Simulation summary

We ran r2SCAN shifted to the HSE06 gap on RbAg3Cd4F12 (Im-3) and found that its threshold energy for direct absorption of 10 per micrometer is 6.25 eV, its direct-transition absorption coefficient α(589 nm) is 0.00 per μm and its ideal solar cell efficiency for a 0.5 μm thick absorber with direct absorption only is 0.9 %.
When K4Zn3PdF12 (#229) is calculated with r2SCAN shifted to the HSE06 gap, the threshold energy for direct absorption of 10 per micrometer is 4.14 eV, the direct-transition absorption coefficient α(589 nm) is 0.00 per μm and the ideal solar cell efficiency for a 0.5 μm thick absorber with direct absorption only is 0.0 %.
We ran r2SCAN shifted to the HSE06 gap on Rb3P6N11 (P4132) and found that its threshold energy for direct absorption of 10 per micrometer is 6.61 eV, its direct-transition absorption coefficient α(589 nm) is 0.00 per μm and its ideal solar cell efficiency for a 0.5 μm thick absorber with direct absorption only is 0.0 %.
We ran r2SCAN shifted to the HSE06 gap on Ba6HfO8 (Fm-3m) and found that its threshold energy for direct absorption of 10 per micrometer is 4.67 eV, its direct-transition absorption coefficient α(589 nm) is 0.00 per μm and its ideal solar cell efficiency for a 0.5 μm thick absorber with direct absorption only is 0.1 %.
We ran r2SCAN shifted to the HSE06 gap on Cs2NaTlF6 (Fm-3m) and found that its threshold energy for direct absorption of 10 per micrometer is 6.36 eV, its direct-transition absorption coefficient α(589 nm) is 0.00 per μm and its ideal solar cell efficiency for a 0.5 μm thick absorber with direct absorption only is 0.0 %.
When K2UZrO6 (#225) is calculated with r2SCAN shifted to the HSE06 gap + spin-orbit coupling, the threshold energy for direct absorption of 10 per micrometer is 4.49 eV, the direct-transition absorption coefficient α(589 nm) is 0.00 per μm and the ideal solar cell efficiency for a 0.5 μm thick absorber with direct absorption only is 0.7 %.
We ran r2SCAN shifted to the HSE06 gap on gallium fluoride (GaF3) (#227) and found that its threshold energy for direct absorption of 10 per micrometer is 8.75 eV, its direct-transition absorption coefficient α(589 nm) is 0.00 per μm and its ideal solar cell efficiency for a 0.5 μm thick absorber with direct absorption only is 0.0 %.
When CsVF3 (#221) is calculated with r2SCAN+U shifted to the HSE06 gap, the threshold energy for direct absorption of 10 per micrometer is 6.20 eV, the direct-transition absorption coefficient α(589 nm) is 0.00 per μm and the ideal solar cell efficiency for a 0.5 μm thick absorber with direct absorption only is 0.0 %.